Computed values

crystal & space group & case & method & remark & formation energy [eV] \\
\hline
rhombohedral thallium bismuth sulfide & R-3m & neutral vacant S site, relative to the pure elements, supercell of 28 atoms & WC & doubtful: it includes the strain energy of another functional's geometry & 1.86 \\
rhombohedral Mg3Zn2O5 & R-3m & neutral Mg-on-Zn antisite defect, relative to the pure elements, supercell of 40 atoms & MACE-MPA-0 (machine-learned potential) & - & -2.86 \\